Computed values

A neutral nitrogen vacancy defect (Vac_N) in Mn4ScN5 (C2/m) was studied in DFT-r2SCAN, where its vacancy-induced change in total magnetic moment equals 0.02 μ_B.
A neutral tungsten vacancy defect (Vac_W) in 2H-tungsten(IV) sulfide (P63/mmc) was studied in r2SCAN+rVV10, where its vacancy-induced change in total magnetic moment equals 0.00 μ_B.
A neutral vanadium vacancy defect (Va_V) in Mg4VO5 (I4/m) was studied in r2SCAN+U, where its vacancy-induced change in total magnetic moment equals 1 μ_B.
Within DFT-r2SCAN, a neutral cadmium vacancy defect (Vac_Cd) in NaCdAlP2 (P2/m) is found to have a vacancy-induced change in total magnetic moment of 0.00 μ_B.
Within DFT-r2SCAN, a neutral oxygen vacancy defect (Vac_O) in BaLa2Cu2O7 (I4/mmm) is found to have a vacancy-induced change in total magnetic moment of 0.00 μ_B.
Within r2SCAN+rVV10, a neutral sulfur vacancy defect (Vac_S) in SrPbS2 (I41/amd) is found to have a vacancy-induced change in total magnetic moment of 0.00 μ_B.
Within DFT-r2SCAN, a neutral zinc vacancy defect (Vac_Zn) in Zn2SiS4 (C2) is found to have a vacancy-induced change in total magnetic moment of 0.00 μ_B.
Within r2SCAN+U, a neutral oxygen vacancy defect (Vac_O) in NaYMgWO6 (P21) is found to have a vacancy-induced change in total magnetic moment of 0.00 μ_B.
A neutral tellurium vacancy defect (Vac_Te) in KCa2YTe4 (Cmmm) was studied in r2SCAN+rVV10, where its vacancy-induced change in total magnetic moment equals 0.00 μ_B.
Within r2SCAN+rVV10, a neutral zinc vacancy defect (Vac_Zn) in L10 PdZn is found to have a vacancy-induced change in total magnetic moment of 0.00 μ_B.
Within DFT-r2SCAN, a neutral nitrogen vacancy defect (Vac_N) in Zr2AlN (Cmcm) is found to have a vacancy-induced change in total magnetic moment of 0.00 μ_B.
Within DFT-r2SCAN, a neutral oxygen vacancy defect (Vac_O) in Ag6(TeO6)(O2) (R-3) is found to have a vacancy-induced change in total magnetic moment of 0.03 μ_B.